Simulation summary

BaSrZr$_{2}$O$_{6}$ (space group Fm$\bar{3}$m) by diffusion Monte Carlo on cohesion (with LDA's fixed nodes) → DMC atomization energy per atom 6.73 eV per atom